Simulation summary

According to DFT (PBEsol), a sheet of CdAs2SnS6 has an electron affinity of 4.67 eV.

At the DFT (PBE) level, a sheet of TiSSe (lattice fixed to that of SnSSe) (remark: doubtful) shows an electron affinity of 5.40 eV.

At the DFT (PBEsol) level, a sheet of tungsten(IV) telluride shows an electron affinity of 3.57 eV.

According to PBE+D3(BJ), a sheet of ZnHgCl4 has an electron affinity of 5.03 eV.

At the r2SCAN meta-GGA level, a sheet of zirconium disulphide (-1.5% in-plane biaxial strain) shows an electron affinity of 5.30 eV.

At the DFT (PBE) level, a sheet of GeBrI (+1% biaxial strain in its plane) (remark: doubtful) shows an electron affinity of 4.09 eV.

According to revPBE, a sheet of platinum ditelluride (+1% in-plane biaxial strain) has an electron affinity of 3.99 eV.

At the RPBE level, a sheet of Ga5InTe5Se (remark: doubtful) shows an electron affinity of 3.83 eV.

At the HSE06@PBE level, a sheet of Ga2TeSe (uniaxial Δa/a_0 = +2% at fixed transverse dimensions, with a the shortest lattice vector) (remark: doubtful) shows an electron affinity of 4.28 eV.

At the DFT (PBE) level, a sheet of WSe2 (on the lattice of WS2) shows an electron affinity of 3.45 eV.

At the DFT (PBEsol) level, a sheet of HgCdBr4 shows an electron affinity of 4.88 eV.

At the DFT (PBE) level, a sheet of GaInSSe (remark: doubtful) shows an electron affinity of 4.69 eV.

At the HSE06 hybrid DFT level, a sheet of WPCl (remark: doubtful) shows an electron affinity of 5.29 eV.

At the r2SCAN meta-GGA level, a sheet of MoWTe4 (+1.6% in-plane biaxial strain) shows an electron affinity of 4.05 eV.

At the HSE06 hybrid DFT level, a sheet of MoTe2 shows an electron affinity of 3.51 eV.

According to rSCAN, a sheet of molybdenum dioxydibromide (+1% in-plane biaxial strain) has an electron affinity of 5.67 eV.

At the DFT (PBE) level, a sheet of PbI2 shows an electron affinity of 3.74 eV.

At the HSE06@PBE level, a sheet of platinum disulphide shows an electron affinity of 4.41 eV.

At the DFT (PBEsol) level, a sheet of bismuth sulphide (-2% in-plane biaxial strain) shows an electron affinity of 5.07 eV.

According to WC, a sheet of tin(II) oxide (+1.2% in-plane biaxial strain) has an electron affinity of 2.35 eV.

At the DFT-LDA level, a sheet of SnSSe (on the lattice of TiSSe) (remark: doubtful) shows an electron affinity of 4.84 eV.

According to HSE06@PBE, a sheet of BiSbSeTe2 (+3% uniaxial strain along a shortest lattice vector, other dimensions held) has an electron affinity of 4.46 eV.

At the DFT (PBEsol) level, a sheet of Mo2SeS3 (uniaxial strain ε_xx = +2.4%, x ∥ shortest lattice vector) (remark: doubtful) shows an electron affinity of 3.98 eV.

At the DFT (PBEsol) level, a sheet of Sn3S4Se2 (+1.5% in-plane uniaxial strain perpendicular to the shortest lattice vector) shows an electron affinity of 5.28 eV.

According to HSE06@PBE, a sheet of aluminium monoselenide (uniaxial strain ε_xx = +1.5%, x ∥ shortest lattice vector) has an electron affinity of 3.25 eV.

At the r2SCAN meta-GGA level, a sheet of W2SSe3 (ε_yy = +1.6%, other strain components zero, y in-plane and ⊥ shortest lattice vector) (remark: doubtful) shows an electron affinity of 4.04 eV.

According to rev-vdW-DF2, a sheet of SnS2 has an electron affinity of 5.61 eV.

At the RPBE level, a sheet of BiInSb4Se6Te3 (remark: doubtful) shows an electron affinity of 4.55 eV.

At the HSE06@PBE level, a sheet of Sb2SeTe2 (+1.2% in-plane biaxial strain) (remark: doubtful) shows an electron affinity of 4.04 eV.

According to DFT (PBE), a sheet of HfSSe has an electron affinity of 4.95 eV.

According to DFT (PBEsol), a sheet of zinc aluminum selenide (lattice fixed to that of ZnAl2S4) has an electron affinity of 3.60 eV.

According to DFT (PBE), a sheet of Zr2SnPtSe8 (+0.8% uniaxial strain along a shortest lattice vector) has an electron affinity of 5.04 eV.